Crystal, System, Theory, Remark, Base-10 logarithm of the uptake rate on Co(0001) relative to SiOCH at 250 °C, Base-10 logarithm of the uptake rate on Co(0001) relative to SiOCH at 350 °C
"bare Co(0001) versus methylated amorphous SiO2 (a model of SiOCH), with 2.8 Si-CH3 and 1.4 OH per nm²", "initial uptake of bis(ethylcyclopentadienyl)ruthenium after the inhibitor aniline (100 Pa; a full layer wherever it stays), precursor at 10 Pa", transition-state theory on r²SCAN+rVV10 (no better than guessing on published processes), "this method missed its lab check on sticking probabilities; first steps on ideal surfaces, not a film's selectivity; one patch of a glass that a learned potential made; the slab may have a lower form; this approach missed its lab check on selectivity; uptake on Co(0001) may be too high; uptake on SiOCH is rough", 9.5, 7.2